{"compound": "B1 Nb1 S1", "space_group": "P-3m1", "method": "DFT-PBEsol", "logarithmically averaged phonon energy ħω_log [meV]": 29.2, "defect-free London length λ_L [nm]": 85, "ξ_clean [nm]": 1009, "electron–phonon coupling constant times mean square phonon energy [meV²]": 583}
{"compound": "ThSnH", "space_group": "Cmcm", "method": "DFT-PBEsol", "logarithmically averaged phonon energy ħω_log [meV]": 17.5, "defect-free London length λ_L [nm]": 51, "ξ_clean [nm]": 203, "superconducting gap variation over the Fermi surface [%]": 50, "electron–phonon coupling constant times mean square phonon energy [meV²]": 990, "thermodynamic critical field H_c at 0 K [mT]": 24}
{"compound": "titanium rhenium beryllium silicide Ti3Re3BeSi2", "space_group": "P-62m", "method": "DFT-PBEsol", "logarithmically averaged phonon energy ħω_log [meV]": 22.0, "defect-free London length λ_L [nm]": 77, "ξ_clean [nm]": 236, "superconducting gap variation over the Fermi surface [%]": 82, "electron–phonon coupling constant times mean square phonon energy [meV²]": 344}
{"compound": "fluorite-type PtSn2", "method": "DFT-PBEsol", "logarithmically averaged phonon energy ħω_log [meV]": 9.3, "electron–phonon coupling constant times mean square phonon energy [meV²]": 46}
{"compound": "RaAg2Tl", "space_group": "Pmma", "method": "DFT-PBEsol", "logarithmically averaged phonon energy ħω_log [meV]": 6.1, "defect-free London length λ_L [nm]": 54, "ξ_clean [nm]": 1264, "electron–phonon coupling constant times mean square phonon energy [meV²]": 27}
{"compound": "calcium copper hydride Ca2CuH6", "space_group": "I4/mmm", "method": "DFT-PBEsol", "logarithmically averaged phonon energy ħω_log [meV]": 67.0, "defect-free London length λ_L [nm]": 57, "ξ_clean [nm]": 153, "superconducting gap variation over the Fermi surface [%]": 65, "electron–phonon coupling constant times mean square phonon energy [meV²]": 3785}
{"compound": "AuCu3-type LaBi3", "method": "DFT-PBEsol", "logarithmically averaged phonon energy ħω_log [meV]": 6.0, "defect-free London length λ_L [nm]": 41, "ξ_clean [nm]": 257, "superconducting gap variation over the Fermi surface [%]": 33, "electron–phonon coupling constant times mean square phonon energy [meV²]": 43}
{"compound": "LiScRuSn intermetallic", "space_group": "F-43m", "method": "DFT-PBEsol", "logarithmically averaged phonon energy ħω_log [meV]": 16.5, "defect-free London length λ_L [nm]": 53, "ξ_clean [nm]": 328, "superconducting gap variation over the Fermi surface [%]": 25, "electron–phonon coupling constant times mean square phonon energy [meV²]": 207}
{"compound": "Tc2Be intermetallic", "space_group": "I4/mcm", "method": "DFT-PBEsol", "logarithmically averaged phonon energy ħω_log [meV]": 23.6, "defect-free London length λ_L [nm]": 43, "ξ_clean [nm]": 290, "superconducting gap variation over the Fermi surface [%]": 39, "electron–phonon coupling constant times mean square phonon energy [meV²]": 373}
{"compound": "D023 titanium trialuminide", "space_group": "I4/mmm", "method": "DFT-r2SCAN", "logarithmically averaged phonon energy ħω_log [meV]": 31.0, "electron–phonon coupling constant times mean square phonon energy in r2SCAN [meV²]": 174}
{"compound": "ZrSiS", "space_group": "I4/mmm", "method": "DFT-PBEsol", "logarithmically averaged phonon energy ħω_log [meV]": 27.0, "electron–phonon coupling constant times mean square phonon energy [meV²]": 285}
{"compound": "Sc3BSb", "space_group": "Pm-3m", "method": "DFT-PBEsol", "logarithmically averaged phonon energy ħω_log [meV]": 22.3, "electron–phonon coupling constant times mean square phonon energy [meV²]": 194}